Simulation summary

formula; symmetry; case; method; dNN(Re) at the dislocation core [Å]; Löwdin Q(Re), core site [e]; core-centre distance of the minimum-energy site [Å]; excess Voronoi cell volume at its preferred segregation site in the solute-free core [%]
Ru; P6_3/mmc, #194; rhenium on the ruthenium site at the prism-plane a-type edge dislocation, b = 1/3⟨11-20⟩, line direction [0001], slip plane (1-100), one defect per 8.5 Å of dislocation line; DFT (PBEsol); 2.55; 0.24; 3.4; 9.2